r²SCAN+rVV10 gives RuO4 adsorbed on a full inhibitor layer of butanoic acid (bound by nPrCOOH + OH* → C4H7O2* + H2O; 0.7 per nm²) on SiOCH, modeled as methylated amorphous SiO2 with 2.8 Si-CH3 and 1.4 OH per nm² (in-plane cell area 1.45 nm²) (remark: not checked against measurements; one patch of a glass that a learned potential made; the slab may have a lower form) a non-dissociative adsorption energy (negative if bound) of -0.46 eV. r²SCAN on r²SCAN+rVV10 geometries gives a Mo atom (in ClMoO2; bonded to 2 O and Cl, and to 2 O of the surface) of the adsorbed product of the step O-H* + MoO2Cl2 → O-MoO2Cl* + HCl on Ge(100)-(2×1) with every dimer capped by one OH and one H, the OH groups aligned on one side of the row (0.78 nm⁻² coverage) (remark: the product may have lower forms; less sure, as electrons probably drifted into a level that the hole pulls down) a final-state partial charge on Mo from Bader analysis, including the charge of the core hole of 2.26 e and an adsorbate's uptake of Bader electrons in response to core ionisation (overstates the charge transfer) of 0.62.